In the lab, ZrTe2 (P-3m1) shows a density of 6.38 g/cm³.
Task: estimate the r2SCAN+D4 result for CdI2-type ZrTe₂.
Answer: ρ_calc 6.08 g/cm3, formation energy with respect to competing phases -78 meV/atom and DOS at EF 0.17 per eV per atom

Task: estimate the r2SCAN+rVV10 result for LaBN₂ (space group P2₁, no. 4).
Answer: ρ_calc 5.68 g/cm3, formation energy with respect to competing phases 48 meV/atom and crystal binding energy relative to isolated atoms 6.60 eV/atom

Q: What does r2SCAN+rVV10 give for Ge₅P₁₂Se₅ (space group P2₁/m, no. 11)?
A: The ρ_calc is 3.57 g/cm3, the formation energy with respect to competing phases is 80 meV/atom and the crystal binding energy relative to isolated atoms is 3.51 eV/atom.

Q: What does r²SCAN give for CsK3O (space group Pnma)?
A: The ρ_calc is 1.73 g/cm3, the formation energy with respect to competing phases is 36 meV/atom, the crystal binding energy relative to isolated atoms is 1.88 eV/atom and the DOS at EF is 0.35 per eV per atom.

Q: What does PBEsol give for Sc₂ZnB₆ (space group P6/mmm, no. 191)?
A: The ρ_calc is 4.29 g/cm3, the formation energy with respect to competing phases is 92 meV/atom and the DOS at EF is 0.24 per eV per atom.

Task: estimate the r²SCAN result for ZrCoSb (space group P-62m).
Answer: ρ_calc 8.39 g/cm3, formation energy with respect to competing phases 292 meV/atom, crystal binding energy relative to isolated atoms 4.79 eV/atom and DOS at EF 0.21 per eV per atom

Task: estimate the r2SCAN+U result for NiAs₂O₆ (space group P3̄1m, no. 162).
Answer: ρ_calc 5.76 g/cm3 and formation energy with respect to competing phases -52 meV/atom

Q: What does r²SCAN give for Sc2SbSe (space group Pmmn)?
A: The ρ_calc is 5.16 g/cm3, the formation energy with respect to competing phases is 33 meV/atom, the crystal binding energy relative to isolated atoms is 4.74 eV/atom and the DOS at EF is 0.44 per eV per atom.

Task: estimate the r²SCAN result for Mg3Ga8Se9S6 (space group P1).
Answer: ρ_calc 4.03 g/cm3, formation energy with respect to competing phases 36 meV/atom and crystal binding energy relative to isolated atoms 3.56 eV/atom

Q: What does r2SCAN+rVV10 give for TlBiS4 (space group P4/nbm)?
A: The ρ_calc is 6.22 g/cm3, the formation energy with respect to competing phases is 42 meV/atom and the crystal binding energy relative to isolated atoms is 3.14 eV/atom.

Task: estimate the r²SCAN result for Mg3TiO4 (space group Pm-3m).
Answer: ρ_calc 3.96 g/cm3, formation energy with respect to competing phases 182 meV/atom, crystal binding energy relative to isolated atoms 5.40 eV/atom and DOS at EF 0.15 per eV per atom

Task: estimate the r²SCAN result for NiPd₂GaTe₂ (space group P6₃/mmc, no. 194).
Answer: ρ_calc 8.06 g/cm3, formation energy with respect to competing phases 41 meV/atom, crystal binding energy relative to isolated atoms 3.77 eV/atom and DOS at EF 0.59 per eV per atom

Q: What does HSE06 give for V₂Ni₂Ga₂Ge₇ (space group Imm2, no. 44)?
A: The ρ_calc is 5.79 g/cm3 and the formation energy with respect to competing phases is 233 meV/atom.

Task: estimate the r2SCAN+rVV10 result for ZnIn3As3Te (space group Cm).
Answer: ρ_calc 5.63 g/cm3 and crystal binding energy relative to isolated atoms 3.04 eV/atom

Q: What does r2SCAN+D4 give for Ge₂Bi₂Po₃Te₂ (space group P3̄m1, no. 164)?
A: The ρ_calc is 8.16 g/cm3 and the formation energy with respect to competing phases is 76 meV/atom.

In the lab, B6As (R-3m) shows a density of 3.583 g/cm³ (boron carbide type, rhombohedral, 300 K, X-ray).
Q: What does r2SCAN+rVV10 give for B6As (space group R-3m)?
A: The ρ_calc is 3.61 g/cm3, the formation energy with respect to competing phases is -178 meV/atom and the crystal binding energy relative to isolated atoms is 6.05 eV/atom.